formula  case  method  remark  electron affinity [eV]
GeSb₂Se₄  sheet  MS2  doubtful  5.5
GaSe  sheet  PBEsol  -  3.8
AuCuO₄F₂  sheet  PBEsol  -  5.5
Sb2S3  sheet  PBEsol  -  4.3
tin monoselenide (SnSe)  sheet, in-plane strain: -1%, biaxial  revPBE  -  3.3
SnSSe  sheet  r2SCAN  doubtful  5.4
lead titanium bromide PbTiBr₆  sheet, uniaxially strained by +0.8% along a shortest lattice vector  HSE06  -  4.8
SnPt₂S₂Te₃Se  sheet, uniaxially strained by +2.4% along a shortest lattice vector  vdW-DF-cx  doubtful  4.2
MoS2  sheet  r2SCAN  -  4.4
Ga₄Te₂SeS  sheet  PBE  doubtful  4.0
SbBiSeTe₂  sheet  LDA  doubtful  4.6
GeTe  sheet, +0.5% biaxial strain in its plane  r2SCAN  -  3.4